First-principles data

Calculations on the (001) surface of HfTi4N5 (Immm) (15.3 Å film) with DFT-PBE yield an E_vac − E_F of 3.04 eV.

Calculations on trigonal Zn2SeS(11-20) (P3m1) (film thickness 9.7 Å) with DFT-PBE yield a valence band maximum below the vacuum level of 5.77 eV.